DFT results

Within LDA, Ru₂Ir₇C in No. 187 is found to have a TD-DFT reflectivity R at λ = 58.4 nm of 30.8 %, a TD-DFT reflectivity R at λ = 30.4 nm of 2.34 %, an inverse absorption coefficient α⁻¹ at 58.4 nm from time-dependent density functional theory of 3.7 nm and an inverse absorption coefficient α⁻¹ at 30.4 nm from time-dependent density functional theory of 14.1 nm.

Within LDA, RaHCl in No. 129 is found to have a TD-DFT reflectivity R at λ = 58.4 nm of 18.2 %, a TD-DFT reflectivity R at λ = 30.4 nm of 0.35 %, an inverse absorption coefficient α⁻¹ at 58.4 nm from time-dependent density functional theory of 7.5 nm, an inverse absorption coefficient α⁻¹ at 30.4 nm from time-dependent density functional theory of 144.0 nm and a 1/e absorption depth at 30.4 nm normalised to that at 58.4 nm of 19.2.

Tc₄Pt₂H in No. 8 was studied in r2SCAN, where its TD-DFT reflectivity R at λ = 58.4 nm equals 30.7 %, its TD-DFT reflectivity R at λ = 30.4 nm equals 0.80 %, its inverse absorption coefficient α⁻¹ at 58.4 nm from time-dependent density functional theory equals 4.1 nm and its inverse absorption coefficient α⁻¹ at 30.4 nm from time-dependent density functional theory equals 13.7 nm.

Within LDA, Tc₂Pt₂B in No. 156 is found to have a TD-DFT reflectivity R at λ = 58.4 nm of 32.2 %, a TD-DFT reflectivity R at λ = 30.4 nm of 1.85 %, an inverse absorption coefficient α⁻¹ at 58.4 nm from time-dependent density functional theory of 4.2 nm and an inverse absorption coefficient α⁻¹ at 30.4 nm from time-dependent density functional theory of 9.8 nm.

Tc₂Ir₇C in No. 187 was studied in r2SCAN, where its TD-DFT reflectivity R at λ = 58.4 nm equals 33.0 %, its TD-DFT reflectivity R at λ = 30.4 nm equals 1.78 %, its inverse absorption coefficient α⁻¹ at 58.4 nm from time-dependent density functional theory equals 3.7 nm and its inverse absorption coefficient α⁻¹ at 30.4 nm from time-dependent density functional theory equals 14.4 nm.

Pt3B2 in R-3c was studied in LDA, where its TD-DFT reflectivity R at λ = 58.4 nm equals 18.3 %, its TD-DFT reflectivity R at λ = 30.4 nm equals 2.49 %, its inverse absorption coefficient α⁻¹ at 58.4 nm from time-dependent density functional theory equals 5.5 nm and its inverse absorption coefficient α⁻¹ at 30.4 nm from time-dependent density functional theory equals 10.7 nm.

Within LDA, UIr₂B₂C in No. 139 is found to have a TD-DFT reflectivity R at λ = 58.4 nm of 19.5 %, a TD-DFT reflectivity R at λ = 30.4 nm of 2.38 %, an inverse absorption coefficient α⁻¹ at 58.4 nm from time-dependent density functional theory of 5.9 nm and an inverse absorption coefficient α⁻¹ at 30.4 nm from time-dependent density functional theory of 16.1 nm.

LiCl in No. 62 was studied in LDA, where its TD-DFT reflectivity R at λ = 58.4 nm equals 4.9 %, its TD-DFT reflectivity R at λ = 30.4 nm equals 0.16 %, its inverse absorption coefficient α⁻¹ at 58.4 nm from time-dependent density functional theory equals 16.1 nm and its inverse absorption coefficient α⁻¹ at 30.4 nm from time-dependent density functional theory equals 610.9 nm.

Within r2SCAN, ThUB₂₄ in No. 123 is found to have a TD-DFT reflectivity R at λ = 58.4 nm of 34.0 %, a TD-DFT reflectivity R at λ = 30.4 nm of 1.84 %, an inverse absorption coefficient α⁻¹ at 58.4 nm from time-dependent density functional theory of 6.8 nm and an inverse absorption coefficient α⁻¹ at 30.4 nm from time-dependent density functional theory of 34.0 nm.

La3MgAlSe7 in P63 was studied in r2SCAN, where its TD-DFT reflectivity R at λ = 58.4 nm equals 3.3 %, its TD-DFT reflectivity R at λ = 30.4 nm equals 0.43 %, its inverse absorption coefficient α⁻¹ at 58.4 nm from time-dependent density functional theory equals 15.5 nm, its inverse absorption coefficient α⁻¹ at 30.4 nm from time-dependent density functional theory equals 79.9 nm and its 1/e absorption depth at 30.4 nm normalised to that at 58.4 nm equals 5.2.